Calculated properties

With WC, we obtain for a (010)-oriented SiGe<sub>2</sub>N<sub>4</sub> surface (P2<sub>1</sub>/m) (thickness t = 6.0 Å) an ionization potential of 6.1 eV.
Calculations on a phosphorus substitutional on tellurium (P<sub>Te</sub>) (site 1 of 4) in Cd<sub>5</sub>STe<sub>4</sub> (Cm) (1 in every 12 substituted) with PBE yield a substitution energy of 1.5 eV.
Calculations on a (100)-oriented Pb<sub>2</sub>SSe surface (Pmmn) (thickness t = 8.6 Å) with PET-OMat-S (machine-learned potential) yield a surface energy of 0.2 J/m2.
Calculations on BaSrZr2O6 (Imm2) with PBEsol yield a mean distance from Ba to its 5 nearest neighbours of 2.770 Å.
Calculations on TiSnSi2O8 (P3m1) with rigid-ion Morse (force field) (remark: doubtful: the cell and its end members may not have kept one structure) yield an energy of mixing from TiSi3O8 and TiSn3O8 in the P3m1 structure of 0.283 meV/atom.
Calculations on a (110)-oriented chalcopyrite-type ZnSiP<sub>2</sub> surface (thickness t = 17.2 Å) with PBE yield a surface energy of 0.8 J/m2.
Calculations on an antimony substitutional on tantalum (Sb<sub>Ta</sub>) in a sheet of TaS<sub>2</sub> (1 in every 12 substituted) with PBEsol yield a lattice constant a of 3.380 Å, a height between the outermost atoms of 3.121 Å, a mean distance from the doped site to its 6 nearest neighbours of 2.520 Å and a change in area per atom of 3.004 %.
With r2SCAN+D3(BJ)-ATM, we obtain for Mo<sub>3</sub>NbAs<sub>4</sub> (Pm) (with -1% equibiaxial strain parallel to (001) in the ordered crystal's frame) a density of states within about 0.4 eV of the Fermi level of 0.530 states/eV per atom.